| crystal | symmetry | system | functional | remark | E_form [eV] |
|---|---|---|---|---|---|
| Ba3Mn2CoO9 | R3m, rhombohedral | neutral Ba-site vacancy (V_{Ba}) (site 2 of 3), 30-atom cell, μi = μi(pure element) | vdW-DF-C09 | doubtful: it includes the strain energy of another functional's geometry | 8.73 |
| CdHg3Te4 | I-42m | neutral Hg vacancy (site 1 of 2), 32-atom cell, from the pure elements | DFT (r2SCAN) | doubtful | 1.57 |